Computed values

| formula | case | functional | remark | isotropic ¹¹B hyperfine coupling a [MHz] | axial ¹¹B hyperfine coupling b (A∥ = a + 2b) [MHz] |
|---|---|---|---|---|---|
| h-boron nitride | B_N–B_N pair, at the measured lattice, charge +1, spin 1/2, about Cs symmetry, nucleus: B with 4 B at 1.56 to 1.81 Å, part of the defect and with the most spin, mean of 2 alike | r2SCAN on HSE06 geometries | in a test radical the isotropic part was over 25% off the all-electron value | 25.1 | 13.9 |